Computed values

Al1 Cu2 Ru1 (space group #216) / GGA-PBE / cell volume per atom: 13.0 Å^3/atom
KBaFe4As4 (space group C2/m) / GGA-PBEsol / cell volume per atom: 19.0 Å^3/atom